DFT results

With r2SCAN, we obtain for orthorhombic Pt6Pd5Sb [Immm, #71] a unscreened plasma energy of free electrons of 4.10 eV, a least unscreened plasma energy over polarisations of 3.84 eV, a plasmonic quality −ε1/ε2 at 633 nm of 0.70, a sunlight absorbed by an opaque piece of 28 %, a daylight through a 10 nm film of 21 % and a width of hyperbolic range of 0.00 eV.
Calculations on tetragonal In2AgIr2La5 [P4/mbm, #127] with r2SCAN yield a states at the Fermi level per eV per atom of its element (La 5d) of 0.63, a states at the Fermi level per eV per atom of its element (La 4f) of 0.077, a states at the Fermi level per eV per atom of its element (Ir 5d) of 0.17, a states at the Fermi level per eV per atom of its element (Ag 4d) of 0.032, a states at the Fermi level per eV per atom of its element (In 5s) of 0.040 and a states at the Fermi level per eV per atom of its element (In 5p) of 0.39.